- one F atom on a suspended h-BN monolayer with a V_B whose 3 rim atoms are O-substituted, at the penetration transition state: HSE06-D3(BJ) on r²SCAN+rVV10 geometries (remark: bonds of the sheet break open) magnetic moment from the integrated net spin density 1 μB, calculated E_LUMO − E_HOMO at Γ (71 sheet atoms per periodic cell) 2.49 eV
- O vacancy near the interface of amorphous Al2O3 on one-layer WSe2, at a depth of 4.1 Å in amorphous Al2O3 from interface 1, 4-fold coordinated by Al: HSE06+D3(BJ) (remark: one site in one model) total spin magnetic moment (q = +1) 1 μB, closest Al–Al distance across the vacancy at charge +1 2.77 Å, largest local magnetic moment by Hirshfeld analysis, on Al, charge state +1 0.29 μB
- a C dangling bond (backed by three C, a C on a Si site of the top layer) with As in place of the C near the interface of SiO2 on the polar faces of 4H-SiC (model 4), 1.1 Å into the 4H-SiC from interface 1, the Si face, (0001), of 4H-SiC against SiO2: hybrid DFT (HSE06) (remark: one site in one model) total spin magnetic moment (q = 0) 0.00 μB, shortest bond distance from the As atom, to a neighbouring C, charge state 0 2.008 Å, intrinsic atomic orbital (IAO) partial charge of As in charge state 0 0.61 e
- Si vacancy near the interface of pseudomorphic Si on Si0.75Ge0.25(001), distance from interface 1 into Si0.75Ge0.25 = 2.1 Å, 4 bonds to Si: hybrid DFT (HSE06) (remark: one site in one model) total spin magnetic moment (q = -2) 0.00 μB, closest Si–Si distance across the vacancy at charge -2 2.58 Å
- single sulfur atom on an unsupported h-BN monolayer missing one boron atom, at the point of landing: rev-vdW-DF2 on r²SCAN+rVV10 geometries magnetic moment from the integrated net spin density 1 μB
- silicon monovacancy near the interface of Si2N2O with the (001) face of silicon, Δz = 0.9 Å into Si from interface 1, bonded to 2 N, 2 Si: hybrid DFT (HSE06) (remark: one site in one model; the carrier is trapped on other atoms nearby; its rebonding leaves an atom further out short of a bond) total spin magnetic moment (q = 0) 0.00 μB, shortest interatomic distance across the vacant site, N-Si, for charge state q = 0 1.77 Å
- one C atom on free-standing graphene with a divacancy whose 4 rim atoms are replaced by N and O in turn, at the point of landing: rev-vdW-DF2 on r²SCAN+rVV10 geometries magnetic moment from the integrated net spin density 1.4 μB
- C on O's site with added H near the interface of amorphous HfO2 on amorphous InGaZnO4, 6.7 Å into the amorphous InGaZnO4 from interface 1: hybrid DFT (HSE06) (remark: one site in one model; the passivant doesn't stay bonded at the defect) total spin magnetic moment (q = +5) 0.00 μB